{"compound": "BaSrHf2O6", "space_group": "Cmcm", "method": "r2SCAN meta-GGA", "volume per atom [Å³/atom]": 14.2}
{"compound": "Bi2S2ICl", "space_group": "Pmm2", "method": "derived from a calculation of effective masses (r²SCAN on HSE06+D3's structure, without spin-orbit coupling)", "⟨mh*⟩ parallel to the layers (r²SCAN) [m_0]": 0.67}